First-principles data

With r2SCAN meta-GGA, we obtain for the Ir 4f photoelectron line of A15 Mo₃Ir (reference: iridium, in space group 225) a core-electron binding energy (CEBE) measured from the Fermi level of 60.49 eV, a core-level shift of -0.31 eV, an initial-state contribution to the binding energy shift of -0.29 eV and a core-hole screening contribution to the binding energy shift of -0.02 eV.